DFT results

* HfNi$_2$PtSi$_4$ (space group Pm): PBE (remark: doubtful: it includes the strain energy of another functional's geometry) formation energy from the elements -0.42 eV/atom
* SeTe$_3$VW (space group P3m1), (0001) plane strained biaxially by +2.4%: optB88-vdW near-Fermi-level density of states (DOS, window half-width ≈ 0.2 eV) 0.154 states/eV per atom, electron spin polarization in an energy window around E$_F$ -47.08 %, largest single-site spin moment (m$_{max}$) 1.034 μ_B
* CoGePtSi (space group Pm): PET-OMat-S (machine-learned potential) G$_{Hill}$ 70.17 GPa, VRH Young's modulus 184.2 GPa, Poisson's ratio (Voigt–Reuss–Hill average) 0.313, longitudinal wave velocity of the polycrystalline aggregate 5.015 km s⁻¹, transverse acoustic velocity v$_T$ in polycrystalline form 2.618 km s⁻¹, Debye temperature from elastic wave velocities 358.5 K
* rock-salt HfN (space group Fm-3m), -0.8% biaxial strain in the (001) plane: PET-OMat-S (machine-learned potential) min. optical phonon freq. at Γ (imag. as negative) 465.4 cm-1
* Ge5Si (space group Imm2), +1% biaxial strain in the (001) plane: PBEsol lattice parameter along the a axis 4.036 angstrom, lattice parameter b 12.09 angstrom, c-axis length 5.587 angstrom, crystallographic density D$_x$ 4.767 g/cc, ⟨d$_{NN}$⟩ 2.434 angstrom, shortest center-to-vertex distance in the Ge coordination polyhedron 2.416 angstrom
* SrBi3 (space group Pm-3m): LDA (remark: doubtful) near-Fermi-level density of states (DOS, window half-width ≈ 0.2 eV) 0.477 states/eV per atom, ⟨v$_F$⟩ 9.277 10⁵ m/s
* AlCu$_2$GaO$_4$ (space group Imm2): LDA (remark: doubtful) direction-averaged hole mass m$_h$ (harmonic mean) 2.251 m_e
* B$_5$GaN$_3$P$_3$ (space group P$\bar{6}$m2), 1.5 GPa: rev-vdW-DF2 lattice parameter along the a axis 3.026 angstrom, c-axis length 19.11 angstrom, crystallographic density D$_x$ 2.835 g/cc, ⟨d$_{NN}$⟩ 1.750 angstrom, shortest center-to-vertex distance in the Ga coordination polyhedron 1.747 angstrom, longest Ga bond length in the first coordination shell 1.747 angstrom
* Cd2STe (space group Cm): PBEsol (remark: doubtful: the gap is so narrow that the bands may be crossed or inverted) calculated lowest direct band-gap energy E$_{dir}$ 0.108 eV
* AuNa$_2$P (space group Cmcm), uniaxial ε_[001] = +1%, ε$_⊥$ = 0: HSE06@PBE calculated bandgap 0.82 eV
* Ga$_2$SeTe, atomically thin sheet: vdW-DF-cx (remark: doubtful) EA 4.09 eV
* Ag$_3$AsSe$_3$ (space group R3c): PBE calculated bandgap 0.83 eV